First-principles data

According to r²SCAN, an O atom (bonded to 1 In, 1 Ga and 1 Zn; 3.89 Å from the defect) at an O vacancy holding one H (charge +1; as H on metal; the missing O was bonded to 1 In, 1 Ga and 2 Zn; nearest metals Zn at 1.8 Å, In at 2.2 Å, Zn at 2.3 Å, Zn at 3.0 Å and Ga at 3.1 Å) in a-InGaZnO4 obtained at a quenching rate of 3 K ps⁻¹ (remark: such values missed their lab check; a learned potential made the glass) has a ¹⁷O QCC (C_Q) of 5.03 MHz and an asymmetry ηQ of the quadrupole coupling tensor of 0.65.
At the HSE06-D3(BJ)//r²SCAN+rVV10 level, the reaction [C6H14Si]H* + RuO4 → [C6H14Si]ORuO2(OH)* at a full inhibitor layer of butyl(dimethylamino)dimethylsilane (bound by SiMe2(nBu)(NMe2) + H* → SiC6H15* + C2H7N; 2.1 per nm²) on amorphous SiO2 surface with an OH density of 4.1 nm⁻² (1.45 nm² cell) (remark: not checked against measurements; one patch of a glass that a learned potential made; the slab has a lower form) shows a reaction energy to the adsorbed products, relative to the separated reactants of -1.95 eV.